DFT results

- Sn_In near the a-HfO2/a-In3GaZn2O8 interface, within non-crystalline In3GaZn2O8, 1.5 Å from interface no. 1: DFT-HSE06 (remark: one site in one model; shallow levels aren't counted) stable charge q between the valence and conduction band edges of a-In3GaZn2O8 1 e
- Al_In near the a-Al2O3/a-In3GaZn2O8 interface, within non-crystalline In3GaZn2O8, 6.6 Å from interface no. 1: TASK (remark: one site in one model; shallow levels aren't counted) stable charge q between the valence and conduction band edges of a-In3GaZn2O8 0.00 e